Simulation summary

| Crystal | Space group | System | Method | E_f [eV atom⁻¹] |
|---|---|---|---|---|
| orthorhombic Sc₃GaO | Cmcm, No. 63 | - | PBEsol | -1.6 |
| tetragonal Zr₃Mn₂Au | P4/mmm, No. 123 | - | PBEsol | -0.2 |
| Ti2TaAl9 | C2/m | - | PET-MAD-S 1.6 (machine-learned potential) | -0.4 |
| rhombohedral CaS₂O₆ | R3, No. 146 | two-dimensional (2D) nanosheet, number of layers: 1 | LDA | -2.0 |